DFT results

Calculations on the (11-20) surface of CsLaTe2 [R-3m] (11.7 Å film) with r2SCAN yield an IP of 4.23 eV.
Calculations on tetragonal Ag2CuMg (100) [I4/mmm] (10.0 Å slab) with HSE03 (remark: doubtful: it includes the strain energy of another functional's geometry) yield a γ_surf of 0.97 J m⁻².
Calculations on Ag_Zn (site 3 of 4) in rhombohedral BeS3Te2Zn4 [R3m] (25% Ag-doped) with r2SCAN+D4 (remark: doubtful) yield a total magnetic moment per cell of 0.347 μ_B and a maximum spin magnetic moment on a single atom of 0.179 μ_B.
With LDA, we obtain for the (110) surface of ZrAg2In [P4mm] (9.0 Å film) an electronic density of states near the Fermi level (within about 0.2 eV) of 0.806 states/eV per atom.